Simulation summary

1. YHgNS in R-3m: optB86b-vdW (remark: doubtful: it includes the strain energy of another functional's geometry) formation energy per atom -0.6 eV atom⁻¹